DFT results

Gd3(BO3)S3 in P-1, triclinic by r2SCAN meta-GGA => theoretical electronic band gap 1.84 eV
CaLaMnSnO6 in P1, triclinic by r²SCAN+U => theoretical electronic band gap 1.09 eV